Within scalar-relativistic r2SCAN, the isolated neutral Ar–Y diatomic system (lowest electronic state found, spin-unrestricted) is found to have an expectation value of S² (2 Å apart) of 0.82, an expectation value of S² (2.2 Å apart) of 1.20, an expectation value of S² (2.4 Å apart) of 1.22, an expectation value of S² (2.6 Å apart) of 1.23, an expectation value of S² (2.8 Å apart) of 1.23 and an expectation value of S² (3 Å apart) of 1.23.
Within scalar-relativistic r2SCAN, the isolated neutral Ga–Y diatomic system (lowest electronic state found, spin-unrestricted) is found to have an expectation value of S² (0.7 Å apart) of 6.02, an expectation value of S² (0.8 Å apart) of 6.02, an expectation value of S² (0.9 Å apart) of 6.02, an expectation value of S² (1 Å apart) of 0.00, an expectation value of S² (1.1 Å apart) of 0.00 and an expectation value of S² (1.2 Å apart) of 0.00.
Within scalar-relativistic r2SCAN, the isolated neutral Sc–Kr diatomic system (lowest electronic state found, spin-unrestricted) is found to have an expectation value of S² (3.25 Å apart) of 1.25 and an expectation value of S² (3.5 Å apart) of 1.23.
Within scalar-relativistic r2SCAN, the isolated neutral Kr–Nb diatomic system (lowest electronic state found, spin-unrestricted) is found to have an expectation value of S² (0.7 Å apart) of 3.75, an expectation value of S² (0.8 Å apart) of 3.76, an expectation value of S² (0.9 Å apart) of 3.76, an expectation value of S² (1 Å apart) of 3.76, an expectation value of S² (1.1 Å apart) of 0.76 and an expectation value of S² (1.2 Å apart) of 0.75.
Within scalar-relativistic r2SCAN, the isolated neutral Li–Y diatomic system (lowest electronic state found, spin-unrestricted) is found to have an expectation value of S² (0.1 Å apart) of 6.00, an expectation value of S² (0.125 Å apart) of 6.00, an expectation value of S² (0.15 Å apart) of 6.00, an expectation value of S² (0.2 Å apart) of 6.00, an expectation value of S² (0.25 Å apart) of 6.01 and an expectation value of S² (0.3 Å apart) of 6.01.
the isolated neutral F–V diatomic system (lowest electronic state found, spin-unrestricted) was studied in scalar-relativistic r2SCAN, where its expectation value of S² (1.5 Å apart) equals 6.01.
Within scalar-relativistic r2SCAN, the isolated neutral Si–As diatomic system (lowest electronic state found, spin-unrestricted) is found to have an expectation value of S² (0.5 Å apart) of 0.76, an expectation value of S² (0.6 Å apart) of 0.75, an expectation value of S² (0.7 Å apart) of 0.75, an expectation value of S² (0.8 Å apart) of 0.76, an expectation value of S² (0.9 Å apart) of 0.76 and an expectation value of S² (1 Å apart) of 0.76.
the isolated neutral Cl–Tc diatomic system (lowest electronic state found, spin-unrestricted) was studied in scalar-relativistic r2SCAN, where its expectation value of S² (0.25 Å apart) equals 6.08, its expectation value of S² (0.3 Å apart) equals 6.01, its expectation value of S² (0.35 Å apart) equals 2.04, its expectation value of S² (0.4 Å apart) equals 2.03, its expectation value of S² (0.45 Å apart) equals 2.01 and its expectation value of S² (0.5 Å apart) equals 2.02.
the isolated neutral Ne–Ge diatomic system (lowest electronic state found, spin-unrestricted) was studied in scalar-relativistic r2SCAN, where its expectation value of S² (1.6 Å apart) equals 2.01, its expectation value of S² (1.8 Å apart) equals 2.01, its expectation value of S² (2 Å apart) equals 2.01, its expectation value of S² (2.2 Å apart) equals 2.01, its expectation value of S² (2.4 Å apart) equals 2.01 and its expectation value of S² (2.6 Å apart) equals 2.00.
the isolated neutral Ca–Cr diatomic system (lowest electronic state found, spin-unrestricted) was studied in scalar-relativistic r2SCAN, where its expectation value of S² (1.1 Å apart) equals 1.00, its expectation value of S² (1.2 Å apart) equals 1.00, its expectation value of S² (1.3 Å apart) equals 1.00, its expectation value of S² (1.4 Å apart) equals 1.00, its expectation value of S² (1.5 Å apart) equals 1.00 and its expectation value of S² (1.6 Å apart) equals 6.08.
Within scalar-relativistic r2SCAN, the isolated neutral Ne–Cd diatomic system (lowest electronic state found, spin-unrestricted) is found to have an expectation value of S² (1.8 Å apart) of 0.00, an expectation value of S² (2 Å apart) of 0.00, an expectation value of S² (2.2 Å apart) of 0.00, an expectation value of S² (2.4 Å apart) of 0.00, an expectation value of S² (2.6 Å apart) of 0.00 and an expectation value of S² (2.8 Å apart) of 0.00.
the isolated neutral Mg–Zn diatomic system (lowest electronic state found, spin-unrestricted) was studied in scalar-relativistic r2SCAN, where its expectation value of S² (0.5 Å apart) equals 2.01, its expectation value of S² (0.6 Å apart) equals 2.01, its expectation value of S² (0.7 Å apart) equals 6.00, its expectation value of S² (0.8 Å apart) equals 2.38, its expectation value of S² (0.9 Å apart) equals 2.09 and its expectation value of S² (1 Å apart) equals 2.04.